Calculated properties

Q: What does DFT-HSE06 give for substitutional Au complexed with substitutional Ga (AuSi–GaSi) in diamond cubic Si (charge +1, spin 1/2, about Cs symmetry, nucleus: Si with 4 Si at 2.35 to 2.36 Å, 3.75 Å from the atom with the most spin, mean of 2 alike) (remark: the isotropic part lacks core polarization)?
A: The isotropic ²⁹Si hyperfine parameter A_iso is -14.3 MHz and the b(²⁹Si) (A∥ = a + 2b) is -4.50 MHz.

Task: estimate the PBEsol on HSE06 geometries result for a Sc-on-Si substitution complexed with a C vacancy defect (ScSi–VC) in 4H-CSi (4H polytype, charge -2, spin 1/2, on the hexagonal site of C and the quasi-cubic site of Si, about Cs symmetry, nucleus: Si with 3 C at 1.91 to 1.92 Å, 2.67 Å from the atom with the most spin) (remark: the isotropic part lacks core polarization).
Answer: isotropic ²⁹Si hyperfine parameter A_iso 16.6 MHz and b(²⁹Si) (A∥ = a + 2b) 0.57 MHz